First-principles data

amorphous InGaZnO4 with a surface OH density of 6.9 nm⁻², F atom (in F4Mo; bonded to Mo; accepting an H bond from O; one of 2 alike) of the adsorbed product of the step O-H* + O-MoF5* → (O)2MoF4* + HF (earlier: MoF6 binds at O-H and loses F as HF), coverage 0.86 per nm² by r²SCAN ΔSCF on r²SCAN+rVV10 geometries (remark: not checked against measurements; one small patch, and a learned potential made the glass; the surface is metastable, as it has a lower form; the product may have lower forms) -> initial-state term of ΔEB(F 1s) relative to F attached to Mo in MoF6 gas -2.67 eV
hydroxylated α-cristobalite SiO2(101) (single silanols, 4.9 OH/nm²), F atom (in ClF2; bonded to Cl; F-Cl 1.64 Å) of reacted ClF3 (split into ClF2HO (with OH from the slab, with no bond to the surface) and F (on Si)), coverage 0.61 per nm² by r²SCAN ΔSCF on r²SCAN+rVV10 geometries (remark: not checked against measurements; other products may be lower) -> F 1s CLS, initial-state component, relative to F bonded to Cl in ClF3(g), 3-atom mean 0.18 eV
HfO2(-111) (monoclinic, clean surface), F atom (in F4W; bonded to W; F-W 1.85 Å) of the adsorbed product of the step WF5* → WF4* + F* (earlier: WF6 dissociates at its bond to F), coverage 0.76 per nm² by r²SCAN ΔSCF on r²SCAN+rVV10 geometries (remark: not checked against measurements; the product may have lower forms) -> initial-state term of ΔEB(F 1s) relative to F attached to W in WF6 gas -1.55 eV
Ge(100)-(2×1) slab with one OH at the same end of every dimer in a row and one H at the opposite end, F atom (in ClF, which has no bond to the surface; bonded to Cl; accepting an H bond from O) of reacted ClF3 (split into ClF (with no bond to the surface) and 2 × F (on Ge)), coverage 0.78 per nm² by r²SCAN ΔSCF on r²SCAN+rVV10 geometries (remark: not checked against measurements; other products may be lower) -> F 1s CLS, initial-state component, relative to F bonded to Cl in ClF3(g), 3-atom mean -0.39 eV